Calculations on the reaction CH2NH* → CHNH* + H* on D023-ZrAl3(110) with non-spin-polarized r²SCAN+rVV10//rev-vdW-DF2 (remark: the same calculation in rev-vdW-DF2 missed its lab check; these minima needn't be the lowest) yield a forward barrier from the local minimum just before the transition state of 0.801 eV and a reverse barrier from the local minimum just after the transition state of 0.200 eV.